Simulation summary

Task: estimate the DD-r²SCANH result for Ho3ScO6 [R-3] (remark: 4f levels left out).
Answer: excess of the least direct gap over the band gap by DD-r2SCANH 0.00 eV

Q: What does DD-r²SCANH give for Tm3Sb5O12 [I-43m] (remark: 4f levels left out)?
A: The excess of the least direct gap over the band gap by DD-r2SCANH is 0.01 eV.

Q: What does DD-r²SCANH with spin-orbit coupling give for CuBCl4 [P-42c]?
A: The excess of the least direct gap over the band gap by DD-r2SCANH is 0.14 eV.

Task: estimate the DD-r²SCANH with spin-orbit coupling result for TaO(AsO4) [Pnma].
Answer: excess of the least direct gap over the band gap by DD-r2SCANH 0.00 eV

Q: What does DD-r²SCANH with spin-orbit coupling give for NbVO5 [Cc]?
A: The excess of the least direct gap over the band gap by DD-r2SCANH is 0.14 eV.

Task: estimate the DD-r²SCANH with spin-orbit coupling result for Ca4CdSe5 [R3m].
Answer: excess of the least direct gap over the band gap by DD-r2SCANH 0.00 eV

Q: What does DD-r²SCANH with spin-orbit coupling give for In2HfO5 [Pnma]?
A: The excess of the least direct gap over the band gap by DD-r2SCANH is 0.04 eV.

Q: What does DD-r²SCANH with spin-orbit coupling give for BiTiNbO6 [P1]?
A: The excess of the least direct gap over the band gap by DD-r2SCANH is 0.21 eV.

Task: estimate the DD-r²SCANH with spin-orbit coupling result for ullmannite-type IrSbSe [P213].
Answer: excess of the least direct gap over the band gap by DD-r2SCANH 0.17 eV

Task: estimate the DD-r²SCANH with spin-orbit coupling result for ordered MgSe0.2S0.8 [C2/m].
Answer: excess of the least direct gap over the band gap by DD-r2SCANH 0.15 eV

Q: What does DD-r²SCANH with spin-orbit coupling give for US2O9 [P-1]?
A: The excess of the least direct gap over the band gap by DD-r2SCANH is 0.00 eV.

Q: What does DD-r²SCANH with spin-orbit coupling give for Tl3AsS3 [R3m]?
A: The excess of the least direct gap over the band gap by DD-r2SCANH is 0.00 eV.

Task: estimate the DD-r²SCANH with spin-orbit coupling result for Bi2GeO5 [Cmc21].
Answer: excess of the least direct gap over the band gap by DD-r2SCANH 0.24 eV

Q: What does DD-r²SCANH give for AlSiCN [Pmn21]?
A: The excess of the least direct gap over the band gap by DD-r2SCANH is 0.78 eV.

Q: What does DD-r²SCANH give for rutile TiO2 [P42/mnm]?
A: The excess of the least direct gap over the band gap by DD-r2SCANH is 0.00 eV.

Task: estimate the DD-r²SCANH result for zabuyelite (Li2CO3).
Answer: excess of the least direct gap over the band gap by DD-r2SCANH 0.13 eV